We ran GGA-PBEsol on Al1 Cu1 Hg2 S4 (I-4) and found that its C33 is 88.75 GPa, its C44 is 33.46 GPa, its Poisson's ratio (Voigt–Reuss–Hill average) is 0.353, its v_L (polycrystal) is 4.176 km s⁻¹, its aggregate shear-wave velocity V_S is 1.991 km s⁻¹ and its θ_D from the mean sound velocity is 240.4 K.